With r2SCAN+rVV10, we obtain for C14H12N2O3 (space group P-1) an electron effective mass along a direction 10° from [001] of 2.0 m_e, an effective mass of electrons at an angle of 23° to the crystallographic a axis of 7.3 m_e and an electron effective mass m* along a direction tilted 17° from the reciprocal axis b* of 14 m_e.
Calculations on HfTi2Zn9 (space group R-3m) with r²SCAN yield a D(E_F) of 0.37 per eV per atom.
With r²SCAN, we obtain for Sc4SiSb (space group P21/m) a V/N of 21.7 Å^3/atom.
Calculations on TiOI (space group Pmmn) with r2SCAN+U+rVV10 shifted to the HSE06 gap yield a refractive index n along [100] at λ = 589 nm of 2.43, a b-axis refractive index at 589 nm of 2.31 and a refractive index n_c at 589 nm of 2.41.
With r²SCAN, we obtain for Sc6GeTe2Se3 (space group C2/m) an average QTAIM atomic volume of Sc of 11.9 Å3, an average QTAIM atomic volume of Ge of 31.4 Å3, an average QTAIM atomic volume of Te of 36.3 Å3 and an average QTAIM atomic volume of Se of 30.4 Å3.
With r2SCAN + spin-orbit coupling, we obtain for Tl2BaMo2O8 (space group R-3m) a r2SCAN+SOC band gap of 3.85 eV.
Calculations on NiAs-type IrSn (space group P63/mmc) with r²SCAN yield a tin electric field gradient (V_zz) of 6.49 ×10²¹ V/m² and a η of the EFG at Sn of 0.00.
Calculations on BiCdS2Br (space group C2/m) with r²SCAN yield an electron effective mass of 0.40 m_e.
With r²SCAN, we obtain for Er2O2S (space group P-3m1) a V/N of 15.8 Å^3/atom.
With r2SCAN+U+rVV10 shifted to the HSE06 gap, we obtain for RbSrVBr6 (space group P-31c) a real part of the refractive index at 589 nm with the electric field perpendicular to c of 1.81 and a refractive index n_c at 589 nm of 1.79.
With r²SCAN, we obtain for ZrMn3 (space group P1) a ħω_p of 0.95 eV, a v_F,rms of 0.85 ×10⁵ m/s, an interconnect figure of merit ρλ of 50.6 ×10⁻¹⁶ Ω m², a lowest Drude plasma frequency of 0.85 eV, a maximum plasma energy ħω_p of 1.09 eV and a resistivity scaling figure of merit ρλ for the best axis of 39.5 ×10⁻¹⁶ Ω m².
Calculations on Sc2FeCo2 (space group Immm) with r²SCAN yield a nearest-neighbour spacing d(Co–Co) of 2.29 angstrom, a Fe–Co nearest-neighbor distance of 2.38 angstrom and a Sc–Co nearest-neighbor distance of 2.72 angstrom.
Calculations on Y5PtTe4 (space group I4/mmm) with r2SCAN+rVV10 yield an Y 4d projected DOS at the Fermi level (states/eV per Y atom) of 0.68, a Pt 5d projected DOS at the Fermi level (states/eV per Pt atom) of 0.11, a Te 5s projected DOS at the Fermi level (states/eV per Te atom) of 0.007 and a Te 5p projected DOS at the Fermi level (states/eV per Te atom) of 0.058.
Calculations on Ba3Fe2TiO9 (space group P-3m1) with r2SCAN+U yield a net magnetization of 0.50 T and a spin polarization at E_F of 5 %.
With r2SCAN+rVV10, we obtain for SrMgI4 (space group P2/m) an iodine 5p occupation number per atom of 5.7 and a VBM-referenced center of mass of the occupied I 5p partial DOS of -1.38 eV.
With r2SCAN+U, we obtain for SrEuVO2Br2 (space group I4mm) an energy above hull (E_hull) of 102 meV atom⁻¹ and a density ρ of 5.75 g/cm^3.